First-principles data

With revTPSS, we obtain for Ag2CdZn3Ga2S8 in P1, no. 1 (2 GPa) a computed energy band gap of 1.68 eV.